{"compound": "AlNTiV", "space_group": "P-6m2, No. 187", "method": "MS-B86bl", "ΔHf [eV per atom]": -0.92}